Calculated properties

At the non-SCC DFTB (tight binding) level, orthorhombic tridymite (silicon dioxide) (C2221) (uniaxial strain ε = -0.75% along [100]) shows an E_strain of 0.110 meV atom⁻¹ and a uniaxial normal stress (compression negative) of -0.339 GPa.
According to optB86b-vdW, 1T-HfSe2 (P-3m1) (-4.5% biaxial strain in the (0001) plane, other dimensions held) has an E_strain of 47.42 meV atom⁻¹ and a mean biaxial stress (tension positive) of -7.107 GPa.